Q: What does r2SCAN+rVV10 give for KTh2Se6 (Immm)?
A: The mean Bader basin volume (K) is 21.2 Å³, the mean Bader basin volume (Th) is 21.0 Å³ and the mean Bader basin volume (Se) is 31.6 Å³.

Q: What does r2SCAN give for Sr3Ir4Ge4 (I-43m)?
A: The mean Bader basin volume (Sr) is 18.6 Å³, the mean Bader basin volume (Ir) is 23.9 Å³ and the mean Bader basin volume (Ge) is 19.5 Å³.

Q: What does r2SCAN give for Mg4Pt4Si3 (C2/c)?
A: The mean Bader basin volume (Mg) is 6.1 Å³, the mean Bader basin volume (Pt) is 30.0 Å³ and the mean Bader basin volume (Si) is 13.6 Å³.

Q: What does r2SCAN+U give for F7NiRb3 (P4/mbm)?
A: The mean Bader basin volume (Rb) is 24.9 Å³, the mean Bader basin volume (Ni) is 6.0 Å³ and the mean Bader basin volume (F) is 14.7 Å³.

Q: What does r2SCAN give for GaSc2Zn5 (Cmcm)?
A: The mean Bader basin volume (Sc) is 12.4 Å³, the mean Bader basin volume (Zn) is 17.1 Å³ and the mean Bader basin volume (Ga) is 23.9 Å³.

Q: What does r2SCAN give for InLuSc (P63/mmc)?
A: The mean Bader basin volume (Lu) is 20.0 Å³, the mean Bader basin volume (Sc) is 14.3 Å³ and the mean Bader basin volume (In) is 39.0 Å³.

Q: What does r2SCAN+U give for LiNpMo2O8 (C2)?
A: The mean Bader basin volume (Li) is 4.0 Å³, the mean Bader basin volume (Np) is 17.6 Å³, the mean Bader basin volume (Mo) is 9.7 Å³ and the mean Bader basin volume (O) is 14.7 Å³.

Task: estimate the r2SCAN result for CaGa4 (C2/m).
Answer: mean Bader basin volume (Ca) 14.9 Å³ and mean Bader basin volume (Ga) 21.1 Å³